rock-salt SnTe (Fm-3m), Ga substituting for Sn, 1 in 16 | PBEsol (remark: doubtful) | ΔE_sub: 0.02 eV
corundum (Al₂O₃), hydrogen-for-oxygen substitution, substitution level 1/24 | PBE | net spin magnetisation per cell: 1 μ_B | maximum local spin moment: 0.059 μ_B
ordered W₀.₅Mo₀.₅Te₂ (Pmn2₁, no. 31), two-dimensional structure, 1 monolayer | PBE+D3(BJ) | formation energy from the elements: -0.03 eV atom⁻¹
GaB2N2As (Cm), (010) surface, 9.1 Å film | PBE (remark: doubtful: it includes the strain energy of another functional's geometry) | E_surf: -0.84 J/m^2
Y₂Sc₃N₅ (C2/m, no. 12), (100)-oriented surface, 19.0-Å-thick slab | LDA | ionisation energy: 2.93 eV
TiV₄Si₃ (I4/mcm, no. 140) | PBE | volume per atom: 13.4 Å³/atom
Mn6AlGaC2 (Fm-3m) | r2SCAN (remark: doubtful: the k-mesh, or the interpolation on it, may be too coarse) | DOS within ~0.4 eV of EF: 0.495 states/eV per atom | spin polarization near EF: -35.48 %
ordered Sn₀.₅Ge₀.₅Bi₂Te₄ (C2/m, no. 12), two-dimensional structure, 2 monolayers | rev-vdW-DF2 | average nearest-neighbor distance: 3.060 Å | vertical distance between the top and bottom atoms: 25.10 Å | mean interlayer spacing ⟨d⟩: 13.92 Å
TiAl (P6̄m2, no. 187), (112̄0)-oriented surface, 5.8-Å-thick slab | PBE | DOS within ~0.2 eV of EF: 0.707 states/eV per atom
argutite (GeO₂), (100)-oriented surface, 11.0-Å-thick slab | LDA | average nearest-neighbor distance: 1.853 Å | slab thickness d between the centres of the outermost atoms: 10.74 Å | minimum atomic pair distance r_min: 1.817 Å
Mg3ZnO4 (Pm-3m), S substituting for O (next to 6 Mg), 1 in 16 | PBE | ΔE_sub: 4.55 eV
SrSnN₂ (P4/nmm, no. 129), bismuth-for-tin substitution, substitution level 1/8 | PBE | calculated E_LUMO − E_HOMO: 0.000 eV
Ga5P2As2Sb (R3m), (11-20) surface, 8.1 Å film | PBE+D3 | E_vac − E_CBM: 3.95 eV
LiNbS₃ (R3c, no. 161), (112̄0)-oriented surface, 12.6-Å-thick slab | HSE06@PBE | calculated Eg^dir: 1.898 eV
Pt₃S₂Se₄ (C2/m, no. 12), two-dimensional structure, 1 monolayer | LDA | ionisation energy: 6.01 eV
SbP (Aem2, no. 39), two-dimensional structure, 1 monolayer | PBE+D3(BJ) | average nearest-neighbor distance: 2.458 Å | vertical distance between the top and bottom atoms: 2.453 Å | a-axis lattice constant: 3.702 Å | unit cell dimension b: 5.074 Å
ordered InGa₀.₅Al₀.₅O₃ (P6̄m2, no. 187), neutral oxygen vacancy (next to 1 Al), 30-atom supercell | PBE | maximum host-atom displacement: 0.192 Å
PtNiGe (Pmmn, no. 59), (100)-oriented surface, 4.2-Å-thick slab | r2SCAN (remark: doubtful: it includes the strain energy of another functional's geometry) | E_surf: 1.37 J/m^2
TaSe₂, two-dimensional structure | PW91 (remark: doubtful) | DOS within ~0.4 eV of EF: 0.478 states/eV per atom
Al2Cu (C2/m), (100) surface, 11.9 Å film | EAM (force field) | E_surf: 1.38 J/m^2
Pt, nickel on a lattice site, 6.25% Ni doping | LAK | DOS within ~0.4 eV of EF: 1.520 states/eV per atom
PbSnO2 (P4mm), sheet, 2 layers | PBE0@PBE | calculated band-gap energy: 2.75 eV
Ag3Sn, (100) film, about 7 Å thick, with Cu for the outermost Ag | PBEsol | average nearest-neighbor distance: 2.686 Å | vertical distance between the top and bottom atoms: 4.852 Å | nearest-neighbour distance from a substitution site to the rest of the slab: 2.653 Å
VS₂ (P3̄m1, no. 164), two-dimensional structure, 2 monolayers | r²SCAN+D3(BJ) | energy of cleavage: 0.52 J/m^2